Simulation summary

| formula | symmetry | functional | result |
|---|---|---|---|
| monoclinic Mg2PtSn2 | No. 12 | r2SCAN | Pt 5d PDOS at EF (states/eV/Pt atom) 0.20; Sn 5s PDOS at EF (states/eV/Sn atom) 0.045; Sn 5p PDOS at EF (states/eV/Sn atom) 0.51 |
| Zr10CoBi6 | P-31m | r2SCAN | Zr 4d PDOS at EF (states/eV/Zr atom) 1.12; Co 3d PDOS at EF (states/eV/Co atom) 0.59; Bi 6s PDOS at EF (states/eV/Bi atom) 0.013; Bi 6p PDOS at EF (states/eV/Bi atom) 0.085 |
| VWB3 | Cmcm | r2SCAN | V 3d PDOS at EF (states/eV/V atom) 1.07; W 5d PDOS at EF (states/eV/W atom) 0.51; B 2p PDOS at EF (states/eV/B atom) 0.064 |
| orthorhombic Rh14IrZn | No. 38 | r2SCAN | Rh 4d PDOS at EF (states/eV/Rh atom) 1.26; Ir 5d PDOS at EF (states/eV/Ir atom) 1.02; Zn 3d PDOS at EF (states/eV/Zn atom) 0.024 |